formula  space group  case  method  remark  result
Ag7In3  C2/m  -  DFT-r2SCAN  -  cell volume per atom 18.7 Å³/atom
Ba3Ti2PbO9 (barium titanium lead oxide)  P-3m1  neutral vacant Ba site (Va_Ba) (site 2 of 2), supercell of 30 atoms  vdW-DF-cx  doubtful: the moment doesn't fit the electron count, so bands are partly filled on this k-mesh  net magnetic moment of the simulation cell (spin only) 1.186 μB; highest spin moment of any atom 0.153 μB
Mg2CdHgSe4 (magnesium cadmium mercury selenide)  P3m1  Li substitutional on Cd (Li_Cd), 1 of 4 replaced  DFT-r2SCAN  -  substitution energy 0.10 eV
Sr2MgRh4As3  C222  Ga substituting for As (4-fold site), 1 in 9  DFT-r2SCAN  -  a-axis lattice constant 5.910 Å; b-axis length 5.911 Å; unit cell dimension c 10.75 Å; doped-site bond distance d_avg, averaged over the 4 nearest neighbours 2.580 Å; per-atom volume change ΔV/V0 0.307 %
Rh2Pd3  R-3m  (10-11) surface, 9.4 Å film  DFT-r2SCAN  -  work function φ 4.88 eV
stannous bromide  Pnma  neutral vacant Br site (Va_Br) (2-fold site), supercell of 24 atoms  BEEF-vdW  -  net magnetic moment of the simulation cell (spin only) 0.999 μB; highest spin moment of any atom 0.173 μB
Hf3S2Se2Te2  C2  neutral Hf vacancy (site 1 of 3), 27-atom cell  r2SCAN+D3(BJ)  doubtful: the cell, or its vacuum, may be too small for this result  theoretical widest band gap in the vicinity of the Fermi level 0.754 eV; theoretical gap between the highest occupied and lowest unoccupied levels 0.000 eV
MoRh2Co intermetallic  I4/mmm  (100) slab, 3.8 Å thin film  DFT (LDA)  -  near-Fermi-level density of states (DOS, window half-width ≈ 0.2 eV) 1.856 states/eV per atom; highest spin moment of any atom 1.449 μB